Calculated properties

| compound | space group | functional | result |
|---|---|---|---|
| Ba2Pt6ZnB | R-3m | r2SCAN | average partial charge on barium by Bader partitioning 1.32 e; average partial charge on platinum by Bader partitioning -0.55 e; average partial charge on zinc by Bader partitioning 0.38 e; average partial charge on boron by Bader partitioning 0.28 e |
| Ba2AgAu3As4 | P-4m2 | r2SCAN | Fermi-level DOS including spin-orbit effects 0.41 per eV per atom |
| CaCu2Ge2 | P4/nmm | r2SCAN | lightness (L*) 80; a* coordinate in CIELAB color space 4; b* coordinate in CIELAB colour space 28; metric chroma C*_ab 29 |
| Sr2PdAu3Ga4 | P-4m2 | r2SCAN | 4d orbital population per Pd atom (occupied states) 9.4; Pd 4d-band center vs. E_F (occupied states) -3.15 eV; 5d orbital population per Au atom (occupied states) 9.6; Au 5d-band center vs. E_F (occupied states) -5.17 eV; 4s orbital population per Ga atom (occupied states) 1.4; Ga 4s-band center vs. E_F (occupied states) -6.36 eV |
| Ba4AuAsO | Cmcm | r²SCAN+rVV10 | ⟨V_Bader⟩(Ba) 29.1 Å3; ⟨V_Bader⟩(Au) 48.0 Å3; ⟨V_Bader⟩(As) 47.4 Å3; ⟨V_Bader⟩(O) 15.8 Å3 |
| TiRhSi2 | Pnma | r2SCAN | small-sphere absorption in water over the 400–700 nm range 10 μm²/μm³; small-sphere absorption in water over the 700–1350 nm range 3.5 μm²/μm³ |
| CaRh2GeSi | P4/nmm | r2SCAN | ⟨V_Bader⟩(Ca) 12.9 Å3; ⟨V_Bader⟩(Rh) 21.2 Å3; ⟨V_Bader⟩(Ge) 16.6 Å3; ⟨V_Bader⟩(Si) 13.8 Å3 |
| Ru2ZnGe | P4/mmm | r2SCAN | local magnetic moment on Ru 0.31 μB |